DFT results

Task: estimate the rVV10 result for C7H4I2O (P21).
Answer: harmonic mean of the directional hole effective masses 0.985 mₑ

Q: What does optPBE-vdW give for C₂₀H₈N₂S₄ (#4)?
A: The harmonic mean of the directional hole effective masses is 4.570 mₑ.